formula	space group	system	functional	remark	result	experiment
tetragonal Hf$_2$RuGe$_2$	P4/mbm, #127	-	PET-OMat-S (machine-learned potential)	-	Voigt–Reuss–Hill shear modulus 81.39 GPa; E$_{VRH}$ 207.9 GPa; elastic constant C$_{11}$ 255.1 GPa; elastic constant C$_{12}$ 154.3 GPa; elastic constant C$_{13}$ 95.59 GPa; elastic constant C$_{33}$ 218.4 GPa	-
WOs3P6Sb2	Cm	-	WC	-	DOS within ~0.4 eV of E$_F$ 0.350 states/eV per atom	-
monoclinic HfZr$_2$NbTe$_8$	P2/m, #10	-	r2SCAN+D3(BJ)	-	avg. NN distance at the Nb site (6 neighbors) 2.834 Å	-
δ-vanadium nitride	-	P = 12 GPa	HSEsol	-	theoretical E$_g$ 0.00 eV	VN (NaCl type, Fm-3m) at ambient pressure: band gap = 0 eV (a metal, no gap)
tetragonal MgFeSn	P4/nmm, #129	90° magnetic spiral	DFT-PBEsol	-	maximum local spin moment 1.987 Bohr magnetons; energy referenced to the calculation started from parallel spins 43.15 meV per Fe atom; DOS within ~0.4 eV of E$_F$ 0.800 states/eV per atom	-
tetragonal Ba$_5$Hf$_4$O$_{13}$	I4/mmm, #139	uniaxial strain ∥ [001]: -1%	DFT-PBEsol	-	E(ε) − E(0) 1.289 meV/atom; uniaxial normal stress (compression negative) -2.586 GPa	-
NiRuCu3	Imm2	+2.25% shear strain between [010] and [100]	DFT-PBEsol	-	DOS within ~0.2 eV of E$_F$ 0.921 states/eV per atom; E(ε) − E(0) 2.376 meV/atom; shear stress component 2.907 GPa	-
rhombohedral Ag$_3$CuSe$_2$	R$\bar{3}$m, #166	-	TPSS	doubtful: it includes the strain energy of another functional's geometry	energy relative to the R32 phase 146.3 meV/atom	-